Within PBEsol, a neutral Te vacancy in MgCd2S2Te (#156) (24-atom supercell, referenced to the pure elements) is found to have a defect formation energy of 1.74 eV. Within HSE06, the neutral Cu interstitial in ScAgP2O7 (#5) (33-atom supercell, referenced to the pure elements) (remark: doubtful: it includes the strain energy of another functional's geometry) is found to have a defect formation energy of 4.43 eV. The neutral H interstitial in W2SeTe3 (#164) (48-atom supercell, referenced to the pure elements) was studied in r²SCAN (remark: doubtful: it includes the strain energy of another functional's geometry), where its defect formation energy equals 0.79 eV. Within PET-OMat-S (machine-learned potential), a neutral Zr-on-Ti antisite in Ba2ZrTiO6 (#225) (40-atom supercell, referenced to the pure elements) is found to have a defect formation energy of -0.79 eV. A neutral Nb vacancy (8-fold site) in Ti4Nb3Pd (#47) (32-atom supercell, referenced to the pure elements) was studied in r²SCAN, where its defect formation energy equals 1.59 eV. The neutral Na self-interstitial in CsNaHgS2 (#12) (30-atom supercell, referenced to the pure elements) was studied in vdW-DF3-opt2, where its defect formation energy equals 0.60 eV. A neutral Ti-on-Si antisite in Ti4SiN2 (#63) (42-atom supercell, referenced to the pure elements) was studied in vdW-DF-cx (remark: doubtful: it includes the strain energy of another functional's geometry), where its defect formation energy equals 3.08 eV. Within r²SCAN, a neutral Mn-on-Cr antisite (next to 4 Cr and 4 Mn) in TiCr2Mn (#216) (32-atom supercell, referenced to the pure elements) is found to have a defect formation energy of 0.10 eV.